Calculated properties

PBEsol run on Al₅As₂Sb₃ (I4̄m2), (100) face, 4.2 Å thick finished: average nearest-neighbour interatomic distance = 2.505 angstrom, slab thickness d between the centres of the outermost atoms = 3.506 angstrom, minimum distance between any two atoms = 2.391 angstrom
PBEsol run on Pb2SSe (R-3m), (11-20) surface, 6.4 Å film finished: average nearest-neighbour interatomic distance = 2.889 angstrom, slab thickness d between the centres of the outermost atoms = 4.192 angstrom, minimum distance between any two atoms = 2.854 angstrom
r2SCAN+rVV10 run on Sn₃Ge₅S₄Se₄ (Pm), two-dimensional crystal, number of layers: 2 finished: average nearest-neighbour interatomic distance = 2.504 angstrom, separation of the outermost nuclei along the surface normal = 19.36 angstrom, mean interlayer distance = 11.04 angstrom
PBEsol run on cristobalite-like GeSe₂ (I4̄2d), (110) face, 12.2 Å thick finished: average nearest-neighbour interatomic distance = 2.326 angstrom, slab thickness d between the centres of the outermost atoms = 12.01 angstrom, minimum distance between any two atoms = 2.166 angstrom
PBEsol run on Fe₂CoAl intermetallic (P4/mmm), (110) face, 3.8 Å thick finished: average nearest-neighbour interatomic distance = 2.356 angstrom, slab thickness d between the centres of the outermost atoms = 2.388 angstrom, minimum distance between any two atoms = 2.296 angstrom
PBEsol run on C11b FeAl₂, (110) face, 4.2 Å thick (remark: doubtful) finished: average nearest-neighbour interatomic distance = 2.445 angstrom, slab thickness d between the centres of the outermost atoms = 2.421 angstrom, minimum distance between any two atoms = 2.445 angstrom
PBE run on Li2Zn (R3m), (11-20) surface, 5.7 Å film finished: average nearest-neighbour interatomic distance = 2.627 angstrom, slab thickness d between the centres of the outermost atoms = 4.959 angstrom, minimum distance between any two atoms = 2.541 angstrom
PBEsol run on wurtzite InN (P63mc), (11-20) surface, 5.3 Å film finished: average nearest-neighbour interatomic distance = 2.089 angstrom, slab thickness d between the centres of the outermost atoms = 3.633 angstrom, minimum distance between any two atoms = 2.062 angstrom
PBEsol run on LaTaO4 (I-4m2), (100) surface, 6.0 Å film finished: average nearest-neighbour interatomic distance = 1.992 angstrom, slab thickness d between the centres of the outermost atoms = 5.571 angstrom, minimum distance between any two atoms = 1.843 angstrom
PBEsol run on CsRb3 (Fm-3m), (110) surface, 16.0 Å film finished: average nearest-neighbour interatomic distance = 4.875 angstrom, slab thickness d between the centres of the outermost atoms = 12.75 angstrom, minimum distance between any two atoms = 4.829 angstrom
r2SCAN run on Ga₄AsSb₃ (Cm), (010) face, 8.5 Å thick finished: average nearest-neighbour interatomic distance = 2.544 angstrom, slab thickness d between the centres of the outermost atoms = 7.152 angstrom, minimum distance between any two atoms = 2.431 angstrom
PBE run on MgPtO₂ (magnesium platinum oxide) (R3̄m), (112̄0) face, 5.9 Å thick finished: average nearest-neighbour interatomic distance = 1.950 angstrom, slab thickness d between the centres of the outermost atoms = 4.592 angstrom, minimum distance between any two atoms = 1.911 angstrom